Computed values

- InGaZnO4 (amorphous, low density, 5.53 g/cm³), O atom (bonded to 1 In, 1 Ga and 1 Zn; to 2 In, 1 Ga and 1 Zn without the defect; 1.54 Å from the defect) at an O vacancy holding one H (charge +1; as H on metal; the missing O was bonded to 1 In and 2 Zn; nearest metals Zn at 1.5 Å, Zn at 1.6 Å, In at 2.5 Å, Ga at 2.9 Å and Zn at 3.4 Å): LAK on r²SCAN geometries (remark: such values missed their lab check; a learned potential made the glass) ¹⁷O QCC (C_Q) 5.13 MHz